Calculated properties

We ran MN15-L on Ge4Sn [R3m] (remark: doubtful: the run may have ended in a false, metastable or unconverged electronic or spin state) and found that its density of states within about 0.2 eV of the Fermi energy is 0.275 states/eV per atom.
We ran WC on tetragonal ordered Ta1.5Nb0.5W [P4/mmm, no. 123] and found that its density of states within about 0.2 eV of the Fermi energy is 0.951 states/eV per atom.